Calculated properties

| Compound | Symmetry | Functional | Rh spin moment [μB] |
|---|---|---|---|
| B2 YRh | Pm-3m | r2SCAN0 | 0.54 |
| Rh2Si | Pnma | vdW-DF-cx | 0.00 |